First-principles data

DFT (LDA) run on AuGeIn (F-43m, cubic) finished: theoretical band gap Eg = 0.0 eV
hybrid DFT (HSE06) run on HfNiP (P-6m2, hexagonal), +2.4% biaxial strain in the (0001) plane finished: theoretical band gap Eg = 0.0 eV
WC run on Ga2Al3PAs4 (R3m) finished: theoretical band gap Eg = 1.2 eV
hybrid DFT (HSE06) run on Rb3PSe4 (I-43m) finished: theoretical band gap Eg = 2.9 eV
hybrid DFT (HSE06) run on Hf4C3N (Pm-3m) finished: theoretical band gap Eg = 0.0 eV
hybrid DFT (HSE06) run on La2NiP2 (I4/mmm), +1.5% biaxial strain in the (100) plane finished: theoretical band gap Eg = 0.0 eV
hybrid DFT (HSE06) run on BeMg4S5 (I-4m2, tetragonal) finished: theoretical band gap Eg = 4.5 eV
TPSS run on Al6P5Sb (P3m1) finished: theoretical band gap Eg = 0.3 eV